With ωB97M-V//ωB97X-D3(BJ), we obtain for gaseous Ge(dmamp)2 (name: bis(1-dimethylamino-2-methyl-2-propoxo)germanium) a r_rms (ionized orbital, vertical ionization) of 2.2 Å. With B3LYP-D4/C-PCM with no outer waters, we obtain for the aqueous species Rh(OH)4(H2O)2⁻ (octahedral structure, 2S + 1 = 1) a highest harmonic vibrational frequency of 3790 cm-1. With r²SCAN+rVV10, we obtain for Co 2-mer on clean Si(100) reconstructed p(2×2) with buckled dimers (remark: this method missed its lab check; reactions weren't searched for, so a lower one may exist) an energy of the surface-bond-breaking configuration relative to the lowest-energy intact configuration of 0.02 eV. Calculations on zinc at the [1-10] tilt Σ11 (113) symmetric coincidence-site-lattice grain boundary in FCC Rh (1 solute atom per 0.84 nm²) with PBEsol (remark: only its sign in r2SCAN was checked against measurements) yield a Δ(2γ_int) per solute atom in the Rice-Wang model, solute at its most stable site on either fracture surface (negative = embrittling) of -0.67 eV. With r2SCAN, we obtain for an H atom (neighbours Zn at 1.69 Å (which has 4 O), Zn at 1.70 Å (3 O); nearest O at 2.51 and 2.64 Å) at interstitial H (charge 0; as H on metal; nearest metals Zn at 1.7 Å, Zn at 1.7 Å, Zn at 2.6 Å, Zn at 2.8 Å and Zn at 3.1 Å) in a-In–Ga–Zn–O with cation ratio In:Ga:Zn = 2:1:3 (remark: a learned potential made the glass; this form is never the stable one in HSE06) a l = 0 component of the spin population in the atom's PAW augmentation sphere of 0.092 electrons. With B3LYP-D4/C-PCM, we obtain for the second transition state in the aqueous cleavage of the Si-O bond of Si(OH)3-OZr(OH)3 (a cluster model of a silicate of Zr) by HF (3 further explicit waters, etchant at 1 mol/L, associative path; at this point: Si-O breaks) a Si–O(leaving group) distance of 2.237 Å and a magnitude of the imaginary frequency ν‡ of 164 cm-1. With ωB97M-V//ωB97X-D3(BJ), we obtain for the gas-phase dissociation SnMe(NMe2)⁺ → Sn(NMe2)⁺ + CH3 (remark: not checked against measurements) a ΔE_diss(0 K) of 1.29 eV. With transition-state theory on optB88-vdW//r²SCAN+rVV10, we obtain for the reaction [C5H14NSi]* + Ta(NMe2)5 → NMe2* + [C5H14NSi]Ta(NMe2)4* (Ta(NMe2)5 = pentakis(dimethylamido)tantalum) at a full inhibitor layer of (dimethylamino)trimethylsilane (bound by SiMe3(NMe2) → SiC5H14N* + ½ H2; 1.9 per nm²) on bare ruthenium(0001) (10 Pa gas pressure, 1.57 nm² cell) (remark: not checked against measurements; from a constrained structure, not a true saddle; with estimated vibrations) a decadic logarithm of the rate coefficient in s⁻¹ for reaction out of the adsorbed state at 250 °C of -20.6. With ωB97X-D3(BJ), we obtain for gaseous tBu-amd⁺ (singlet, rearranged, cation of: the neutral radical of the N,N'-di-tert-butylacetamidinato ligand) a smallest C–H separation of 1.096 Å, a shortest C-C distance of 1.491 Å and a smallest C–N separation of 1.241 Å. Calculations on I⁻ formation from gas-phase SiI by electron attachment with loss of atomic Si with ωB97M-V//ωB97X-D3(BJ) (remark: not checked against measurements) yield a thermochemical threshold E_th(0 K) of 0.06 eV. With CCSD(T)//ωB97X-D3(BJ), we obtain for the gas-phase ion-pair formation e⁻ + TaCl(NH2) → TaCl⁺ + NH2⁻ + e⁻ (remark: not checked against measurements; a ground state's spin is unsure) a thermochemical threshold E_th(0 K) of 11.39 eV. Calculations on gaseous SnBrI⁻ (doublet, anion of: bromoiodotin) with ωB97X-D3(BJ) yield a Sn Hirshfeld charge of -0.17 e, a Br Hirshfeld charge of -0.41 e, an I Hirshfeld charge of -0.41 e, a spin population (Hirshfeld) of the tin atom of 0.86, a spin population (Hirshfeld) of the bromine atom of 0.06 and a spin population (Hirshfeld) of the iodine atom of 0.07.